DFT results

Within r2SCAN+rVV10, an isolated slab with 6 metal-atom layers built from bulk P42/nmc Hf0.5Zr0.5O2 in the (101) orientation (indexed on a 3.6 × 3.6 × 5.2 Å cell, Hf and Zr in alternate planes, with 2 H2O taken up on each face, doped with 2 N for O and 1 O vacancy per 45 Å² cell, dopants in the middle layers) (remark: not checked against measurements) is found to have an average number of cations bonded to N of 4, an average N bond length of 2.150 Å, an average atoms-in-molecules (AIM) charge on nitrogen of -1.71 e, a minimum distance between nitrogen atoms of 2.76 Å, a nearest oxygen vacancy–nitrogen distance of 2.35 Å and an average change in host bond vectors far from the dopant sites of 0.08 Å.